At the HSE06 ΔSCF on r2SCAN+rVV10 geometries level, a C atom (in C2H7NSi; bonded to 3 H and N; one of 2 alike) of the adsorbed product of the step O-SiH(NMe2)2* + H → O-SiH(NMe2)* + HNMe2 (earlier: SiH(NMe2)3 binds at O-H and loses NMe2 as HNMe2) on α-cristobalite SiO2(101) surface with 4.9 single silanol groups per nm² (areal coverage of 0.61 per square nanometer) (remark: its lab check passed, but had no case like this; the product may have lower forms) shows a core-level C 1s binding energy (from the vacuum level of the adsorbate-free surface, calibrated to one measured line) of 291.38 eV.
At the RPBE ΔSCF on r2SCAN+rVV10 geometries level, a C atom (bonded to H and 2 C, and to Ru of the surface; C-C 1.42 to 1.51 Å, C-surface Ru 2.17 Å) of intact adsorbed thiophene on Ru(0001), with a quarter layer of O in hcp hollows (2×2) (coverage 0.99 per nm²) (remark: its lab check passed, but had no case like this; partly dissociated, with a bond stretched by over 18%; a bond of the surface opens) shows a core-level C 1s binding energy (from the Fermi level, calibrated to one measured line) of 283.87 eV.
At the HSE06 ΔSCF on r2SCAN+rVV10 geometries level, a C atom (bonded to 2 H and 2 C; one of 4 alike) of intact adsorbed HexSH on a-HfO2 (6.7 OH/nm²) (areal coverage of 0.84 per square nanometer) (remark: its lab check passed, but had no case like this; one small patch, and a learned potential made the glass) shows a core-level C 1s binding energy (from the vacuum level of the adsorbate-free surface, calibrated to one measured line) of 289.26 eV.
At the PBEsol ΔSCF on r2SCAN+rVV10 geometries level, a C atom (bonded to H and 2 C; one of 2 alike) of intact adsorbed MgCp2 on adsorbate-free Mo (110) facet (areal coverage of 0.89 per square nanometer) (remark: its lab check passed, but had no case like this; partly dissociated, with a bond stretched by over 18%) shows a core-level C 1s binding energy (from the Fermi level, calibrated to one measured line) of 284.35 eV.
According to r2SCAN ΔSCF on r2SCAN+rVV10 geometries, a surface C atom (bonded to 3 H, and to B of the adsorbate; 2.7 Å above the adsorbate-free surface's top heavy atom) beside reacted BF3 (split into CH3BF2 (with CH3 from the slab, with no bond to the surface) and F (on Si)) on (111) face of silicon in which each topmost atom carries one CH3 (areal coverage of 0.87 per square nanometer) (remark: its lab check passed, but had no case like this; other products may be lower) has a core-level C 1s binding energy (from the vacuum level of the adsorbate-free surface, calibrated to one measured line) of 289.31 eV.
At the PBEsol ΔSCF on r2SCAN+rVV10 geometries level, a C atom (bonded to H and 2 C, and to 2 Ir of the surface) of intact adsorbed RuCp2 on adsorbate-free Ir (111) facet (areal coverage of 0.98 per square nanometer) (remark: its lab check passed, but had no case like this; partly dissociated, with a bond stretched by over 18%; at best metastable, as a reacted form is lower) shows a core-level C 1s binding energy (from the Fermi level, calibrated to one measured line) of 284.60 eV.
According to RPBE ΔSCF on r2SCAN+rVV10 geometries, a C atom (bonded to 3 H and C; one of 2 alike) of intact adsorbed tricarbonyl(2,3-dimethylbutadiene)ruthenium on pristine RuAl (110) facet (areal coverage of 1.00 per square nanometer) (remark: its lab check passed, but had no case like this; at best metastable, as a reacted form is lower; the hole is probably overscreened in this small cell; a charge-transfer final state, so the main line may lie higher) has a core-level C 1s binding energy (from the Fermi level, calibrated to one measured line) of 284.85 eV.
According to HSE06 ΔSCF on r2SCAN+rVV10 geometries, a C atom (in C4H10In; bonded to 3 H and C; one of 2 alike) of reacted InEt3 (split into C4H10In (on O) and C2H5 (on In)) on bare amorphous InGaZnO4 (coverage 0.86 per nm²) (remark: its lab check passed, but had no case like this; one small patch, and a learned potential made the glass; other products may be lower) has a core-level C 1s binding energy (from the vacuum level of the adsorbate-free surface, calibrated to one measured line) of 290.65 eV.